First-principles data

According to optB88-vdW, Nb<sub>5</sub>Te<sub>2</sub> (space group I4/mmm) has a DOS within ~0.2 eV of E<sub>F</sub> of 0.958 states/eV per atom.
According to DFT-r2SCAN, CaLaY<sub>2</sub>Te<sub>4</sub> (space group P2/m) (uniaxial strain ∥ [001]: +0.8%) has a DOS within ~0.2 eV of E<sub>F</sub> of 0.527 states/eV per atom, a strain energy of 0.296 meV/atom and a uniaxial stress σ (positive in tension) of 0.387 GPa.
According to WC, HfWNbC<sub>3</sub> (space group P3m1) has a DOS within ~0.2 eV of E<sub>F</sub> of 0.353 states/eV per atom.
According to DFT (LDA), CuAgIrBr<sub>6</sub> (space group R3) (under biaxial strain of -1.2% in the (0001) plane) has a DOS within ~0.2 eV of E<sub>F</sub> of 1.015 states/eV per atom.
According to OFR2, Co3CuAl4 (space group P4/mmm) has a DOS within ~0.2 eV of E<sub>F</sub> of 0.379 states/eV per atom.
At the DFT (LDA) level, ordered TiSi<sub>0.75</sub>Ge<sub>0.25</sub> (space group P2/m) (uniaxial strain ∥ [100]: +3%) shows a DOS within ~0.2 eV of E<sub>F</sub> of 0.589 states/eV per atom.
According to DFT-PBEsol, Tl2NbBr2I4 (space group I4/mmm) has a DOS within ~0.2 eV of E<sub>F</sub> of 0.833 states/eV per atom.
According to DFT-HSE06, TiMnSe<sub>8</sub> (space group P422) has a DOS within ~0.2 eV of E<sub>F</sub> of 0.105 states/eV per atom.
According to DFT-PBEsol, Sc<sub>2</sub>CuGa<sub>3</sub> (space group P3m1) has a DOS within ~0.2 eV of E<sub>F</sub> of 0.254 states/eV per atom, a shear modulus (VRH average) of 68.31 GPa, a Hill-averaged Young's modulus of 165.6 GPa, a C<sub>11</sub> of 196.1 GPa, a C<sub>12</sub> of 73.40 GPa and a C<sub>13</sub> of 47.39 GPa.
According to DFT-r2SCAN, TaRhNi4 (space group F-43m) (-1% biaxial strain in the (111) plane) has a DOS within ~0.2 eV of E<sub>F</sub> of 1.008 states/eV per atom, a strain energy of 3.478 meV/atom and a mean in-plane stress σ<sub>∥</sub> (positive = tensile) of -4.829 GPa.
At the DFT-r2SCAN level, LiLaPd (space group P-62m) shows a DOS within ~0.2 eV of E<sub>F</sub> of 0.543 states/eV per atom.
At the DFT-r2SCAN level, Pt<sub>2</sub>PbSi<sub>2</sub> (space group P6<sub>3</sub>/mmc) shows a DOS within ~0.2 eV of E<sub>F</sub> of 0.320 states/eV per atom.
At the optPBE-vdW level, YGe<sub>2</sub> (space group I4/mmm) shows a DOS within ~0.2 eV of E<sub>F</sub> of 0.684 states/eV per atom, a mean Fermi velocity ⟨v<sub>F</sub>⟩ of 4.944 10⁵ m/s and a total energy with respect to the AlB<sub>2</sub> structure type of 112.4 meV/atom.
At the r2SCAN+rVV10 level, Cd<sub>2</sub>ZnTe<sub>3</sub> (space group Immm) shows a DOS within ~0.2 eV of E<sub>F</sub> of 0.429 states/eV per atom.
At the TASK level, FePdCu2 (space group I-4m2) shows a DOS within ~0.2 eV of E<sub>F</sub> of 0.710 states/eV per atom, a mean Fermi velocity ⟨v<sub>F</sub>⟩ of 2.910 10⁵ m/s, a spin polarization P close to the Fermi level of -69.68 % and a maximum spin magnetic moment on a single atom of 3.439 μ_B.
At the rVV10 level, NbBSe (space group R-3m) shows a DOS within ~0.2 eV of E<sub>F</sub> of 0.258 states/eV per atom.
At the DFT-PBEsol level, Al5N3PAs (space group R3m) shows a DOS within ~0.2 eV of E<sub>F</sub> of 0.174 states/eV per atom.
At the r2SCAN-L level, La<sub>3</sub>IrNi<sub>2</sub>Pb<sub>3</sub> (space group P-62m) shows a DOS within ~0.2 eV of E<sub>F</sub> of 0.490 states/eV per atom.
At the DFT-r2SCAN level, HfNb<sub>3</sub>Si<sub>2</sub>Ge<sub>2</sub> (space group Pm) shows a DOS within ~0.2 eV of E<sub>F</sub> of 0.524 states/eV per atom.
According to DFT-PBEsol, In<sub>3</sub>CuO (space group P4/mbm) (keeping the Sc<sub>3</sub>CuO lattice) has a DOS within ~0.2 eV of E<sub>F</sub> of 0.294 states/eV per atom.
At the DFT-PBEsol level, Mn<sub>4</sub>HgGaC<sub>2</sub> (space group P-6m2) (ISPIN = 1) shows a DOS within ~0.2 eV of E<sub>F</sub> of 1.383 states/eV per atom and a total energy relative to the ferromagnetically initialized calculation of 176.6 meV per Mn atom.
At the WC level, TiMoAs<sub>2</sub> (space group Pmc2<sub>1</sub>) shows a DOS within ~0.2 eV of E<sub>F</sub> of 0.456 states/eV per atom.
At the DFT-PBEsol level, Ge3Se (space group Cmcm) shows a DOS within ~0.2 eV of E<sub>F</sub> of 0.428 states/eV per atom, a shear modulus (VRH average) of 24.91 GPa, a Hill-averaged Young's modulus of 65.91 GPa, a ν<sub>VRH</sub> of 0.323, a longitudinal sound velocity v<sub>l</sub> (polycrystalline) of 3.920 km/s and a polycrystalline transverse sound velocity of 2.005 km/s.
At the DFT (LDA) level, ScLaRu<sub>2</sub>O<sub>6</sub> (space group C2/m) shows a DOS within ~0.2 eV of E<sub>F</sub> of 0.499 states/eV per atom.